Simulation summary

α-cristobalite SiO2(101) surface with 4.9 single silanol groups per nm², band of the bend of OH bonded to Si (mixed with the Si-O stretch of OH bonded to Si; motion of the slab's own bonds; the 3rd highest in wavenumber of 3 such; 2 modes per cell) at the reacting site before the step Hf-O-H* + ZrCl4 → Hf-O-ZrCl3* + HCl (earlier: HfCl4 binds at O-H and loses Cl as HCl, then H2O replaces the grafted group's Cl with OH, releasing HCl (three times)), simulation cell of 1.6 nm² by r²SCAN+rVV10 (remark: not checked against measurements) -> infrared intensity (per cell, field normal to the surface) 54 km/mol